{"formula": "tetragonal Ge2Nb2Ta", "sg": "P4/mbm", "xc": "PBEsol+DMFT", "computed band gap [eV]": 0.00}
{"formula": "CdHgTeS", "sg": "Cc", "xc": "PBEsol", "computed band gap [eV]": 0.00}
{"formula": "monoclinic B2NiRh3", "sg": "C2/m", "case": "(100) face, 16.4 Å film", "xc": "HSE06", "computed band gap [eV]": 0.00}
{"formula": "orthorhombic AgCr2CuSe8Sn2", "sg": "Imm2", "xc": "PBEsol", "computed band gap [eV]": 0.00}
{"formula": "cubic AuNiSb", "sg": "F-43m", "xc": "r²SCAN", "computed band gap [eV]": 0.00}
{"formula": "tetragonal CsSrCl3 (cesium strontium chloride)", "sg": "P4/mbm", "xc": "r²SCAN", "computed band gap [eV]": 5.91}
{"formula": "orthorhombic Au2BiSn", "sg": "Pmmn", "case": "(001) face, 7.8 Å film", "xc": "PBEsol", "computed band gap [eV]": 0.00}
{"formula": "monoclinic CrW5", "sg": "C2/m", "case": "(110) face, 8.9 Å film", "xc": "MS-B86bl", "computed band gap [eV]": 0.00}
{"formula": "IrNi3", "sg": "P4/mmm", "case": "(110) surface, 5.5 Å film", "xc": "PBEsol", "computed band gap [eV]": 0.00}
{"formula": "SiO2 (silicon(IV) oxide)", "case": "(10-11)-cut slab, about 14 Å thick", "xc": "WC", "computed band gap [eV]": 2.24}
{"formula": "monoclinic BiSe4Tl5", "sg": "C2/m", "case": "(110) face, 8.3 Å film", "xc": "r²SCAN", "computed band gap [eV]": 1.76}
{"formula": "monoclinic GaNi4Ta", "sg": "C2/m", "xc": "vdW-DF3-opt1", "computed band gap [eV]": 0.00}